Simulation summary

| Crystal | Case | Theory | Remark | Energy change on dopant segregation from the film center (negative if energetically preferred) [eV per Gd] |
|---|---|---|---|---|
| freestanding Hf0.5Zr0.5O2 membrane with (001) faces and 6 cation layers, derived from the antipolar orthorhombic Pbca polymorph | indexed on a 10.0 × 5.2 × 5.1 Å cell, Hf and Zr in alternate planes, bare, doped with 2 Gd for Hf and 1 O vacancy per 53 Å² cell, dopants in the outermost cation layer | r2SCAN on r2SCAN+rVV10 geometries | the same calculation in r2SCAN+rVV10 missed its lab check; includes a lasting rearrangement of the host; the doped film is only metastable with the dopants in the middle; includes a rearrangement of a face with the dopants in the middle | -0.680 |
| unsupported (110) slab of rutile TiO2 (space group P42/mnm) containing 6 cation layers | 2×1 cell, bare, doped with 2 Gd for Ti and 1 O vacancy per 38 Å² cell, dopants in the outermost cation layer | r2SCAN+rVV10 | this method missed its lab check; includes a lasting rearrangement of the host | -0.492 |